Computed values

reconstructed OH-terminated amorphous SiO$_2$ after addition of HF at 4.1 per nm², recoil ejection of H2O from the surface, kick along the outward normal to the group H2O as a whole, which has no covalent bonds to the surface and whose H is outermost, 1.45 nm² cell at 0 K by r²SCAN molecular dynamics (remark: not checked against measurements; may be off, as the trajectory didn't conserve energy well; a learned potential made the glass; the threshold for a recoil of one of its atoms alone could be quite different) → critical recoil energy 1.04 eV, threshold recoil energy / frozen-atom removal energy 1.29